Formula; Case; Method; Remark; ε(+2/+1) − E_VBM (monoclinic HfO2) [eV]
an O vacancy near the interface of monoclinic HfO2(001) on amorphous SiO2; 3.5 Å into the amorphous SiO2 from interface 2, at a site bonded to 2 Si; HISS; "one site in one model; a metastable level in HSE06; includes a wider rearrangement of the stack; the same calculation in HSE06 missed its lab check"; 3.48